| Crystal | Symmetry | System | Method | Result |
|---|---|---|---|---|
| orthorhombic Sc3LaO6 | No. 57 | no spin | r2SCAN+rVV10 | formation enthalpy -3.85 eV/atom |
| monoclinic GaBa2O3 | No. 14 | - | DFT-r2SCAN | formation enthalpy -2.52 eV/atom |
| hexagonal Nb2Zn2Te5 | No. 194 | - | r2SCAN+rVV10 | formation enthalpy -0.31 eV/atom |
| Ta2MoC2 | P4/nmm | - | DFT-r2SCAN | formation enthalpy -0.57 eV/atom |
| cubic CuScGe | No. 216 | - | the relaxation of a second structure type (r2SCAN) | change in DFT band gap on transformation to the ZrBeSi-type structure 0.00 eV; ΔV/V for the transformation to the ZrBeSi structure type -4.3 % |
| cubic Ga3MnBa | No. 221 | - | SCAN | atomic volume 22.0 Å3/atom |
| trigonal TcAg2Br6 | No. 162 | - | DFT-r2SCAN | atomic volume 26.7 Å3/atom |
| orthorhombic NiCaN2 | No. 72 | - | DFT-r2SCAN | atomic volume 16.2 Å3/atom |